DFT results

crystal	symmetry	method	result
Co4PdIn5	P4/mmm	DFT-r2SCAN	mean atoms-in-molecules (AIM) basin volume for Pd 18.1 Å3; mean atoms-in-molecules (AIM) basin volume for Co 14.1 Å3; mean atoms-in-molecules (AIM) basin volume for In 16.6 Å3
CoPt₃ intermetallic	Pmm2	DFT-r2SCAN	mean atoms-in-molecules (AIM) basin volume for Co 10.3 Å3; mean atoms-in-molecules (AIM) basin volume for Pt 16.0 Å3
oxammite ((NH₄)₂C₂O₄·H₂O)	-	r2SCAN+rVV10	mean atoms-in-molecules (AIM) basin volume for C 5.2 Å3; mean atoms-in-molecules (AIM) basin volume for H 2.2 Å3; mean atoms-in-molecules (AIM) basin volume for O 16.9 Å3; mean atoms-in-molecules (AIM) basin volume for N 15.5 Å3
Ba₂RhPt₃As₄ (barium rhodium platinum arsenide)	P-4m2	DFT-r2SCAN	mean atoms-in-molecules (AIM) basin volume for Ba 23.6 Å3; mean atoms-in-molecules (AIM) basin volume for Rh 19.6 Å3; mean atoms-in-molecules (AIM) basin volume for Pt 22.4 Å3; mean atoms-in-molecules (AIM) basin volume for As 18.8 Å3